Calculated properties

1. interstitial molecular N2 in amorphous InGaZnO4 quenched at 270 K/ps, at a site beside a void where it rests at charge 0 as an N2 molecule, with N bonded to no metal, and N bonded to In at 2.52 Å, Fermi level at the conduction band minimum, against N2 gas: HSE06 (relaxed in HSE06) (remark: a learned potential made the glass; not checked against measurements; without dispersion; one site in one model) formation energy (charge 0) 1.12 eV